Calculated properties

formula & symmetry & system & theory & result \\
\hline
Ra2Mg16Ga & R3m & compare: mixture & DFT (PBEsol) & band gap calculated with the PBEsol functional 0.00 eV \\
PrIr2B2 & Fddd & - & r2SCAN meta-GGA & ΔE_f -0.82 eV atom⁻¹ \\
Zr3Si & P42/n & (1 0 1) surface & DFT (PBEsol) & WF 3.62 eV \\
Mg2Ga2O5 & Ima2 & - & r2SCAN+rVV10 & calculated density 4.85 g/cm^3; E_compound − E_competing phases 152 meV atom⁻¹; cohesive energy per atom 5.09 eV atom⁻¹ \\